r2SCAN run on O vacancy in the near-interface region of amorphous Al2O3 on (001)-oriented bixbyite In2O3, at a depth of 7.3 Å from interface 1 in bixbyite In2O3 (remark: one site in one model; shallow levels aren't counted) finished: most stable charge state from the valence-band maximum to the conduction-band minimum of bixbyite In2O3 = 2 e